Computed values

1. hexagonal caesium bromide [P63/mmc, no. 194], P63/mmc symmetry prior to optimization: MS2 (remark: doubtful: it includes the strain energy of another functional's geometry) E − E(CsCl-type) 4.40 meV per atom
2. BaZn [R-3m]: DFT-HSE06 (remark: doubtful: it includes the strain energy of another functional's geometry) E − E(CsCl-type) -34.74 meV per atom
3. orthorhombic nickel monoaluminide [Pmmn, no. 59]: MEAM (force field) E − E(CsCl-type) 99.11 meV per atom
4. hexagonal caesium iodide [P63/mmc, no. 194]: MS0 E − E(CsCl-type) 37.28 meV per atom
5. RuSi [F-43m]: DFT-r2SCAN E − E(CsCl-type) 914.0 meV per atom
6. epsilon-iron monosilicide: MS-B86bl E − E(CsCl-type) 13.37 meV per atom